Compound	Space group	System	Method	Result	lab value
Pd5Sn	Cmme, orthorhombic	-	r2SCAN	lattice constant a 5.694 Å; lattice constant b 7.648 Å; lattice constant c 8.610 Å; density 11.53 g/cm³; mean distance to the nearest neighbour 2.769 Å; shortest distance between two atoms 2.758 Å	-
BaSrBiSbO6	R3	Pb substituting for Bi, 1 in 4	r2SCAN	lattice constant a 6.046 Å; lattice constant c 14.46 Å; mean distance from the doped site to its 6 nearest neighbours 2.327 Å; change in volume per atom -0.203 %	-
Na6WP4	P63mc, hexagonal	-	r2SCAN	lattice constant a 9.115 Å; lattice constant c 7.143 Å	-
Ge2Te3	P-31m, trigonal	-	r²SCAN+rVV10	lattice constant a 6.944 Å; lattice constant c 7.074 Å; density 5.937 g/cm³; mean distance to the nearest neighbour 2.617 Å; mean distance from Ge to its 4 nearest neighbours 2.735 Å	-
Y2Sc5InN8	C2/m, monoclinic	Hf_Y, on 1 of 6 sublattice sites	r2SCAN	lattice constant a 10.80 Å; lattice constant b 3.266 Å; lattice constant c 11.27 Å; mean distance from the doped site to its 6 nearest neighbours 2.246 Å; change in volume per atom -1.173 %	-
Ga5N4As	R3m, rhombohedral	-	r2SCAN	lattice constant a 3.321 Å; lattice constant c 41.66 Å	-
211 MAX phase Ta2AlC	-	Hg_Al, on 1 of 8 sublattice sites	r2SCAN	lattice constant a 3.083 Å; lattice constant c 14.02 Å; mean distance from the doped site to its 12 nearest neighbours 2.994 Å; change in volume per atom 1.068 %	-
IrAsTe	Pca21, orthorhombic	-	HSE06	lattice constant a 6.169 Å; lattice constant b 6.177 Å; lattice constant c 6.169 Å; density 11.15 g/cm³; mean distance to the nearest neighbour 2.524 Å; shortest distance between two atoms 2.486 Å	IrAsTe (pyrite type, Pa-3): density 11.19 g/cm³ (298 K, X-ray density)
ordered PbS0.75Se0.25	Cmmm, orthorhombic	As_S (site 3 of 3), on 1 of 12 sublattice sites	r2SCAN	lattice constant a 8.498 Å; lattice constant b 24.16 Å; lattice constant c 4.251 Å; mean distance from the doped site to its 6 nearest neighbours 2.987 Å; change in volume per atom -0.281 %	-
LaAu4Ga3	P4/mmm, tetragonal	-	r2SCAN	lattice constant a 4.496 Å; lattice constant c 7.967 Å	-
TlMnVBr6	P312, trigonal	-	r2SCAN	lattice constant a 6.773 Å; lattice constant c 7.248 Å	-
Ge2N2O	Cmc21, orthorhombic	Br_N, on 1 of 16 sublattice sites	r2SCAN	lattice constant a 9.630 Å; lattice constant b 5.778 Å; lattice constant c 5.175 Å; mean distance from the doped site to its 3 nearest neighbours 2.589 Å; change in volume per atom 4.083 %	-
ZrTaMo2S8	Pmm2, orthorhombic	W_Mo (site 1 of 2), on 1 of 4 sublattice sites	r²SCAN+D3(BJ)	lattice constant a 3.293 Å; lattice constant b 12.23 Å; lattice constant c 5.761 Å; mean distance from the doped site to its 6 nearest neighbours 2.417 Å; change in volume per atom 0.100 %	-
TiTaAl	P63/mmc, hexagonal	-	r2SCAN	lattice constant a 4.584 Å; lattice constant c 5.457 Å; density 8.553 g/cm³; mean distance to the nearest neighbour 2.674 Å; shortest distance between two atoms 2.647 Å	-
ScHfN2	P4/mmm	-	r2SCAN	lattice constant a 3.187 Å; lattice constant c 4.495 Å; density 9.144 g/cm³; mean distance to the nearest neighbour 2.247 Å; shortest distance between two atoms 2.247 Å	-
Ni3Au3Te8	R-3m	As substituting for Au (4-fold site), 1 in 6	r2SCAN	lattice constant a 7.847 Å; lattice constant c 19.97 Å; mean distance from the doped site to its 4 nearest neighbours 2.771 Å; change in volume per atom 1.127 %	-